[transition-state theory on r²SCAN+rVV10] clean TiN (100) facet, reaction RuCpEt(CO)2 → Ru(C5H5)Et(CO)* + CO* (RuCpEt(CO)2 = dicarbonyl(cyclopentadienyl)(ethyl)ruthenium) at a full inhibitor layer of aniline (bound by aniline → C6H6N* + ½ H2; 4.5 per nm²), less one molecule per cell,, cell footprint 1.78 nm², gas pressure set to 10 Pa (remark: not checked against measurements; from a constrained structure, not a true saddle; with estimated vibrations): log10(ν / s⁻¹) of the reaction out of the adsorbed state at 250 °C = 13.1, log10 of the first-order rate constant for reaction of the adsorbed species, in s⁻¹, at 250 °C = -8.8
[transition-state theory on r²SCAN+rVV10] bare copper(111), reaction [C4H9S]* + SiH2(NEt2)2 → NEt2* + [C4H9S]SiH2(NEt2) (SiH2(NEt2)2 = bis(diethylamino)silane) at a full inhibitor layer of butanethiol (bound by BuSH → C4H9S* + ½ H2; 6.1 per nm²), less one molecule per cell,, cell footprint 1.48 nm², gas pressure set to 10 Pa (remark: not checked against measurements; from a constrained structure, not a true saddle; with estimated vibrations): log10(ν / s⁻¹) of the reaction out of the adsorbed state at 250 °C = 12.2, log10 of the first-order rate constant for reaction of the adsorbed species, in s⁻¹, at 250 °C = -22.7
[transition-state theory on r²SCAN+rVV10] bare ruthenium(0001), reaction [C5H7O2]* + HfCp2Me2 → Me* + [C5H7O2]Hf(C5H5)2Me* (HfCp2Me2 = bis(cyclopentadienyl)dimethylhafnium) at a full inhibitor layer of acetylacetone (enol) (bound by Hacac → C5H7O2* + ½ H2; 2.5 per nm²), less one molecule per cell,, cell footprint 1.57 nm², gas pressure set to 10 Pa (remark: not checked against measurements; from a constrained structure, not a true saddle; with estimated vibrations): log10(ν / s⁻¹) of the reaction out of the adsorbed state at 250 °C = 13.1, log10 of the first-order rate constant for reaction of the adsorbed species, in s⁻¹, at 250 °C = 4.9
[transition-state theory on r²SCAN+rVV10] amorphous HfO2 with 6.7 OH per 100 Å² of surface, reaction [C6H4N3]* + Hf(NMe2)4 → NMe2* + [C6H4N3]Hf(NMe2)3* (Hf(NMe2)4 = tetrakis(dimethylamido)hafnium) at a full inhibitor layer of benzotriazole (bound by benzotriazole + OH* → C6H4N3* + H2O; 4.2 per nm²), less one molecule per cell,, cell footprint 1.19 nm², gas pressure set to 10 Pa (remark: not checked against measurements; from a constrained structure, not a true saddle; one patch of a glass that a learned potential made; the top is only an upper limit; the top may be a constrained point on the way into the layer; the top of the way in, as none of the reaction's own was located; with estimated vibrations): log10(ν / s⁻¹) of the reaction out of the adsorbed state at 250 °C = 9.8, log10 of the first-order rate constant for reaction of the adsorbed species, in s⁻¹, at 250 °C = -1.3
[transition-state theory on r²SCAN+rVV10] low-cristobalite SiO2(101) carrying 4.9 single (non-geminal) silanols per nm², reaction O-[C3H9Si]* + MoCl5 → O-MoCl4* + [C3H9Si]Cl at a full inhibitor layer of (dimethylamino)trimethylsilane (bound by SiMe3(NMe2) + H* → SiC3H9* + C2H7N; 2.5 per nm²), cell footprint 1.63 nm², gas pressure set to 10 Pa (remark: not checked against measurements; a higher saddle may lie on the way; with estimated vibrations): log10(ν / s⁻¹) of the reaction out of the adsorbed state at 400 °C = 10.7, log10 of the first-order rate constant for reaction of the adsorbed species, in s⁻¹, at 400 °C = -11.7
[transition-state theory on r²SCAN+rVV10] bare tungsten(110), reaction MoO2Cl2 → MoO2Cl* + Cl* at a full inhibitor layer of ethanol (bound by EtOH → C2H5O* + ½ H2; 6.7 per nm²), cell footprint 1.48 nm², gas pressure set to 10 Pa (remark: not checked against measurements; from a constrained structure, not a true saddle; the adsorbed precursor is ionized, so this holds only at about one per cell; the inhibitors move aside, over an unknown barrier; the top may be a constrained point on the way into the layer; with estimated vibrations): log10(ν / s⁻¹) of the reaction out of the adsorbed state at 400 °C = 12.2
[transition-state theory on r²SCAN+rVV10] bare molybdenum(110), reaction Al(iBu)3 → C12H26Al* + H* (by C-H scission; Al(iBu)3 = triisobutylaluminium) at a full inhibitor layer of aniline (bound by aniline → C6H6N* + ½ H2; 2.6 per nm²), cell footprint 1.54 nm², gas pressure set to 10 Pa (remark: not checked against measurements; from a constrained structure, not a true saddle; with estimated vibrations): log10(ν / s⁻¹) of the reaction out of the adsorbed state at 250 °C = 11.9, log10 of the first-order rate constant for reaction of the adsorbed species, in s⁻¹, at 250 °C = -16.2